Simulation summary

Task: estimate the DFT-PBEsol result for a (010)-oriented film of CoFe2 (film thickness ~8 Å, {110}-oriented with respect to the parent cubic axes, Mn in place of the outermost Fe).
Answer: D(E) averaged from about 0.2 eV below to about 0.2 eV above E_F 1.327 states/eV per atom, spin polarization near E_F -5.94 % and largest local spin magnetic moment μ_spin 2.719 Bohr magnetons

Task: estimate the DFT-PBEsol result for a (11-20)-oriented surface of millerite (nickel sulphide) (R3m) (18.8 Å slab).
Answer: D(E) averaged from about 0.2 eV below to about 0.2 eV above E_F 0.443 states/eV per atom

Task: estimate the DFT (LDA) result for a (11-20)-oriented surface of AlInO3 (R3c) (10.2 Å slab).
Answer: ionisation energy 6.88 eV

Q: What does PBEsol+U give for 1T-MnLi2O2?
A: The magnetic moment is 1.00 Bohr magnetons per atom.

Task: estimate the DFT-PBE result for α-aluminium trifluoride.
Answer: static ε_r 5.0
Experimentally, it has a static permittivity of 6.

Task: estimate the PBE+D3(BJ) result for a (001)-oriented surface of fcc copper (14.3 Å slab).
Answer: surface energy per unit area 2.35 J/m²
In the lab, Cu (Fm-3m) shows a mean surface energy of 1.65 J/m².

Task: estimate the DFT-PBE result for NbTaSc2O8 (P2).
Answer: density 5.717 g/cm³, mean nearest-neighbor separation 1.959 Å, length of lattice vector a 4.837 Å, cell length b 5.750 Å, c-axis lattice parameter 5.137 Å and conventional-cell β 91.19 degrees

Task: estimate the MACE-MPA-0 (machine-learned potential) result for Cu5Al (P2/m).
Answer: lowest Γ-point phonon frequency excluding acoustic modes (imaginary reported as negative) 81.25 1/cm